Computed values

When a Hf atom (bonded to 4 F, and to 2 O of the surface) of intact adsorbed HfF4 on amorphous SiO2 with 4.1 Si-CH3 per nm² (coverage 0.69 per nm²) is calculated with r2SCAN+rVV10 (remark: one small patch, and a learned potential made the glass), the shortest Hf–F bond length is 1.90 Å, the d_max(Hf–F) is 1.94 Å, the shortest adsorbate–surface Hf–O distance is 2.40 Å, the longest adsorbate–surface Hf–O bond is 2.44 Å and the height z (z = 0 at the top heavy atom of the adsorbate-free surface) is -0.1 Å.
When a nearest-neighbor Al_Zn–v_Zn pair in monoclinic IGZO in P2/m (Ga and Zn ordered in rows, charge -1, atom: O with 1 Al at 1.82 Å and 2 Ga at 1.93 to 1.94 Å, 1.8 Å from the defect) is calculated with PBEsol ΔSCF on r2SCAN geometries (remark: such values missed their lab check), the ΔE_B(O 1s) relative to the same site in the perfect lattice is -0.36 eV and the O 1s core-level binding energy shift relative to the average over O sites in the perfect crystal is -0.09 eV.
We ran harmonic transition-state theory on rev-vdW-DF2 on the decomposition of surface-bound CNH2 to surface-bound CNH and hydrogen adatom on Ru(0001) (remark: this method missed its lab check on barriers) and found that its log10 of the forward rate constant in s⁻¹ at 200 °C is 2.7, its log10 of the forward rate constant in s⁻¹ at 300 °C is 4.6, its log10 of the forward rate constant in s⁻¹ at 400 °C is 6.0 and its log10 of the reverse rate constant in s⁻¹ at 300 °C, per site at unit coverages is 4.5.
When InAs (F-43m) with 6.25% of the As atoms replaced by Te (1.1×10²¹ cm⁻³) (ordered doping with neutral centers, lattice parameters constrained to undoped r2SCAN+rVV10 values, excluding spin-orbit coupling) is calculated with TASK on r2SCAN geometries (remark: not checked against measurements), the Fermi level relative to the conduction band minimum in the rigid-band model of the undoped host with the same number of electrons is 1.391 eV and the rigid-band density of states at the Fermi level of the undoped host at the same electron concentration is 5.5e+21 per eV per cm³.
When the Rh vacancy on Si-terminated MnP-type RhSi(011) (ideal cut, lowest-energy termination) is calculated with RPBE + transition-state theory with r2SCAN vibrations (remark: the same calculation in r2SCAN missed its lab check on pure metals' adatoms; a lower path may exist), the log10 of the surface-defect hopping diffusivity in cm²/s at 300 °C, transverse to [100] is -17.4, the log10 of the surface mass-transport diffusivity δD (cm³/s) at 100 °C across [100], stoichiometric crystal is -51.5, the log10 of the surface mass-transport diffusivity δD (cm³/s) at 300 °C across [100], stoichiometric crystal is -36.3 and the log10 of the surface mass-transport diffusivity δD (cm³/s) at 400 °C across [100], stoichiometric crystal is -32.1.
We ran r2SCAN+rVV10 on the etch step H(g) → H (on the site's own Si), with the surface's Ge-Si parted (the first reaction of H• near the Si-Ge dimer bond of (*Ge)2(*GeH)SiH; Ge in place of three of the site's Si neighbours) on Si(100)-(2×1) slab fully H-capped at the dimers, one H per dimer atom (1.18 nm² supercell) (remark: not checked against measurements) and found that its reaction energy referenced to the separated reactants is -1.16 eV.
We ran r2SCAN + transition-state theory on an O vacancy in amorphous In-Ga-Zn oxide (In:Ga:Zn = 2:3:1) (174-atom sample no. 3) (remark: a learned potential made the glass; not checked against measurements) and found that its common logarithm of the defect's diffusion coefficient in cm² s⁻¹, charge state +2, 100 °C is -20.6, its common logarithm of the defect's diffusion coefficient in cm² s⁻¹, charge state +2, 200 °C is -16.8, its common logarithm of the defect's diffusion coefficient in cm² s⁻¹, charge state +2, 300 °C is -14.3 and its common logarithm of the defect's diffusion coefficient in cm² s⁻¹, charge state +2, 400 °C is -12.6.
When an isolated pair of neutral Rh and Re atoms (lowest electronic state found, head-on collision, by centre-of-mass energy) is calculated with scalar-relativistic r2SCAN (remark: not checked against measurements), the r_min at 300 eV is 0.950 Å, the r_min at 1000 eV is 0.725 Å and the r_min at 3000 eV is 0.533 Å.
When Ag_i in aluminum arsenide (under the most favourable growth conditions for the dopant, Δμ_Ag = 0 eV relative to the elemental phase) is calculated with r2SCAN with HSE06 band edges (remark: a lower state may be missing; not checked against measurements), the E_form at the VBM (q = +1) is 0.89 eV, the E_form at the VBM (q = 0) is 2.80 eV, the E_form at the VBM (q = -1) is 5.00 eV and the energy of defect formation with the Fermi level at the gap centre is 1.93 eV.
We ran r²SCAN on hydrogen interstitial in a-Ga2O3 (number of atoms: 180, sample index: 7, Fermi level: CBM, reference: ½H2) (remark: a learned potential made the glass; not checked against measurements; includes a lasting rearrangement of the glass) and found that its lowest formation energy over all sites for a hydroxyl next to two trapped electrons at charge -1 is -0.24 eV.
We ran detailed balance with unit sticking on r2SCAN+rVV10//rev-vdW-DF2 on CH3NH2 adsorbed on Si/Ti-terminated C54-TiSi2(131) (axes a < b < c) (remark: the same calculation in rev-vdW-DF2 missed its lab check on binding energies) and found that its log10 k_des (s⁻¹) at 200 °C is -1.4, its log10 k_des (s⁻¹) at 300 °C is 1.6 and its log10 k_des (s⁻¹) at 400 °C is 3.7.
We ran r²SCAN on wurtzite Al0.67Sc0.33N alloyed with B at 8.33% of the cation sites ((0001) film, +2% biaxial strain, one Al28Sc16B4N48 SQS) (remark: the same calculation in r2SCAN+rVV10 missed its lab check) and found that its ε_∞,⊥ is 5.13 and its ε_∞ parallel to c is 5.40.
When polar orthorhombic (Pca21) HfO2 with Ti on 6.25% of the cation sites (coherently strained (111) film, -2% biaxial, disorder represented by one Hf30Ti2O64 quasirandom cell, single ferroelectric domain, 1-axis long, 3-axis parallel to the fluorite-referenced polarization) is calculated with r²SCAN (remark: not checked against measurements), the effective piezoelectric coefficient d33,f of a clamped film along the film normal is -2.26 pm/V.
We ran r²SCAN on a free-standing 1.75 nm thick (11-20) film of WC in P-6m2 (12 atomic layers) (remark: magnetic here, unlike the bulk, perhaps spuriously; functionals differ widely on its moments) and found that its density of states at the Fermi level is 0.194 states/(eV atom).
We ran GGA-PBEsol on a 2-atom Mo cluster on hydroxylated monoclinic HfO2(-111), with 2.3 terminal OH and 2.3 bridging OH per nm² (lowest form found, unreacted with the surface) (remark: the same calculation in r2SCAN+rVV10 missed its lab check; a cluster changed between flat and heaped in this method) and found that its island binding energy per atom with respect to well-separated adatoms (> 0 if bound) is 1.50 eV, its energy cost of splitting off one atom as an isolated adatom is 2.99 eV, its formation energy per atom with respect to bulk metal is 3.63 eV and its binding energy per atom relative to free atoms (positive = bound) is 3.49 eV.
We ran r2SCAN+rVV10//rev-vdW-DF2 on the reaction Mo(N(CH3)2)4(g) + 4 O2(g) → Mo(s) + 8 CO(g) + 12 H2(g) + 2 N2(g) (remark: this method missed its lab check, putting depositions too far uphill) and found that its electronic reaction energy ΔE_r is -1.57 eV, its thermodynamic driving force as ΔG of reaction at 200 °C, each gas at 1 bar is -15.34 eV, its thermodynamic driving force as ΔG of reaction at 300 °C, each gas at 1 bar is -17.62 eV and its thermodynamic driving force as ΔG of reaction at 400 °C, each gas at 1 bar is -19.93 eV.